Simulation summary

When laitakarite (Bi₄Se₃) (+2.4% uniaxial deformation along [11-20]) is calculated with r²SCAN+D3(BJ), the lattice constant a is 4.270 Å, the lattice constant c is 40.35 Å, the density is 8.262 g/cm³, the mean distance to the nearest neighbour is 2.942 Å, the shortest distance from Bi to its first shell of neighbours is 2.877 Å and the longest distance from Bi to its first shell of neighbours is 3.095 Å. Experiment gives unstrained Bi4Se3 (R-3m) a = 4.27, c = 39.9 Å (single crystal).